## 4H-silicon carbide, C_i, 4H structure, charge state -2, defect point group C1
HSE06 at r²SCAN's lattice results
d(C–C) at the defect: 1.469 Å

## free-standing (101) slab of polar orthorhombic (Pca21) Hf0.5Zr0.5O2 with 8 cation layers, +3% in-plane biaxial strain, no adsorbates, polar axis along [001], Hf and Zr on alternating planes
HSE06 on r²SCAN+rVV10 geometries results
remark: not checked against measurements; it may have no barrier to the lower form; only metastable
vacuum level of the positively polarized surface relative to the negatively polarized surface: -1.15 eV

## solid Al2(C5H10N)2H4 (C5H10N has SMILES C1CC[N-]CC1), molecular crystal, space group P21/c, Z = 2 in the primitive cell
PBE0-D4//rev-vdW-DF2 results
remark: the same calculation in rev-vdW-DF2 missed its lab check on differences between like compounds; melting and decomposition are ignored; this method overstates metal-organics' vapor pressures, on average over tenfold; a very soft mode may overstate the entropy and pressure
common logarithm of the equilibrium vapor pressure in Pa at 25 °C: 0.0
common logarithm of the equilibrium vapor pressure in Pa at 75 °C: 2.3
common logarithm of the equilibrium vapor pressure in Pa at 125 °C: 4.0
common logarithm of the equilibrium vapor pressure in Pa at 175 °C: 5.4
sublimation temperature at 1 Torr vapor pressure: 343 K

## an isolated pair of neutral Ge and Sn atoms, lowest electronic state found
scalar-relativistic r²SCAN results
energy of the highest occupied orbital at an internuclear distance of 0.7 Å: -2.35 eV
energy of the highest occupied orbital at an internuclear distance of 0.8 Å: -3.77 eV
energy of the highest occupied orbital at an internuclear distance of 0.9 Å: -6.89 eV
energy of the highest occupied orbital at an internuclear distance of 1 Å: -7.54 eV
energy of the highest occupied orbital at an internuclear distance of 1.1 Å: -7.24 eV
energy of the highest occupied orbital at an internuclear distance of 1.2 Å: -6.93 eV

## O at an interstitial site in amorphous In-Ga-Zn oxide (In:Ga:Zn = 5:1:6 at. ratio), at a site where it rests at charge 0 as a peroxide ion, with O bonded to Zn at 2.15 Å, In at 2.26 Å, Zn at 2.45 Å, and O bonded to Zn at 2.01 Å, In at 2.23 Å, Ga at 2.32 Å
DFT-r2SCAN results
remark: a learned potential made the glass; not checked against measurements, and a related check on crystals missed; a single hole may be bound too weakly; one site in one model; includes a lasting rearrangement of the glass
effective correlation energy U_eff: -0.37 eV

## amorphous Si3N4 film surface with NH2 and NH site densities of 4.3 and 4.3 nm⁻², respectively, tricarbonyl(trimethylenemethane)ruthenium adsorbed on a full inhibitor layer of 2,2,6,6-tetramethyl-3,5-heptanedione (enol) (bound by Hthd + NH2* → C11H19O2* + NH3; 1.7 per nm²), simulation cell cross-section 1.16 nm²
r²SCAN+rVV10 results
remark: one patch of a glass that a learned potential made; the slab has a lower form
shortest H···H distance between the molecule and an inhibitor: 2.26 Å
z-position of the precursor Ru relative to the top heavy atom of the undisturbed layer: 2.1 Å
net Bader charge of the adsorbed molecule: -0.01 e

## pre-reaction complex of the gas-phase reaction MoOF4 + Si(NH2)4 → Mo(OSi(NH2)3)(NH2)F4, singlet; second reactant: a molecular model of an amino group; surface modeled: silicon nitride
ωB97M-V//ωB97X-D3(BJ) results
remark: not checked against measurements
relative enthalpy at 298 K (vs. separated reactants): -67.3 kJ mol⁻¹

## NH3(ads) on clean Cu(110), adsorbed without dissociation, 0.93/nm²
RPBE results
remark: the same calculation in r2SCAN+rVV10 missed its lab check
adsorbate binding energy Eb (more negative = stronger binding): -0.49 eV

## bare Ru(0001) surface, HfCl4 adsorbed on a full inhibitor layer of trichloro(propyl)silane (bound by Si(nPr)Cl3 → SiC3H7Cl* + 2 Cl*; 1.3 per nm²), simulation cell cross-section 1.57 nm²
r²SCAN+rVV10 results
remark: the inhibitors move aside, over an unknown barrier
shortest Hf–Ru distance between the molecule and the surface (Hf in the molecule, Ru in the surface): 2.75 Å
closest approach of the molecule's Hf to any inhibitor Cl atom: 2.49 Å
z-position of the precursor Hf relative to the top heavy atom of the undisturbed layer: -3.2 Å
net Bader charge of the adsorbed molecule: -0.12 e

## loss of H⁻ from GaH3(AsH3) on gas-phase electron attachment to leave neutral GaH2(AsH3)
r²SCAN-D4//ωB97X-D3(BJ) results
remark: not checked against measurements
thermodynamic threshold energy at 0 K: 2.63 eV

## titanium disilicide (TiSi2) (space group Fddd, #70), germanium atoms randomly occupying silicon lattice sites, mean over directions with stationary atoms, defect-to-lattice-site ratio 6.2:100, or 9% of the silicon positions
PBEsol + Kubo-Greenwood results
remark: not checked against measurements; the extrapolation to zero broadening is over 20% unsure; unreliable and perhaps mostly an artifact, as the method gives even the perfect crystal a sizable resistivity
residual electrical resistivity: 3.2 micro-ohm cm
concentration-normalised residual resistivity of the defects: 0.52 μΩ cm per % of sites

## gaseous RhF(NH2)⁺, triplet, cation of: amidofluororhodium
ωB97M-V//ωB97X-D3(BJ) results
remark: a ground state's spin is unsure
ΔEel(triplet → quintet): 0.28 eV